Calculated properties

Formula	Symmetry	Functional	Computed VBM–CBM gap [eV]
tetragonal RuMgSc2C	P4/mmm, #123	r2SCAN	0.00
rocksalt gadolinium phosphide	-	HSE06	0.00
Y3Pd5Ag	P63/mcm	r2SCAN	0.00
monoclinic AgSe2	C2/m, #12	HSE06	0.00
monoclinic ZrSrGe2O7	C2, #5	HSE06	5.81
monoclinic ZnCaCsF6	C2/m, #12	HSE06	0.69
triclinic magnesium indium selenide	P-1, #2	HSE06	1.83
tetragonal ordered NiSe0.5S0.5	I-42d, #122	r2SCAN	0.00